PBEsol predicts that V4CuTe4 (I4/m) has a volume of 20.1 Å^3/atom.
PBEsol gives Rh3VRb2As4 (Cmme) a volume of 22.3 Å^3/atom.
r²SCAN predicts that RbSc(SO4)2 (C2/m) has a volume of 15.6 Å^3/atom.
r2SCAN+rVV10 predicts that PbIBr (Pnma) has a volume of 32.7 Å^3/atom.